Calculated properties

Calculations on diffusion of interstitial calcium in Ge (germanium) (path: the lowest for long-range travel, charge +2) with DFT (r2SCAN) (remark: this method missed its lab check) yield an Em(ΔV/V0 = -1.5%, hydrostatic strain) of 1.465 eV, an Em(ΔV/V0 = +1.5%, hydrostatic strain) of 1.384 eV, a migration energy at -2% biaxial strain in the (001) plane for the most favorable orientation of 1.484 eV, a migration energy at +2% biaxial strain in the (001) plane for the most favorable orientation of 1.346 eV, an activation energy for migration in the most favorable orientation, uniaxially stressed along [110] to -1% strain of 1.391 eV and an activation energy for migration in the most favorable orientation, uniaxially stressed along [110] to +1% strain of 1.360 eV.